Simulation summary

Q: What does SCAN+rVV10 give for MgHgS2(010) surface (Cm) (4.1 Å thick)?
A: The ionization potential (IP) is 6.36 eV.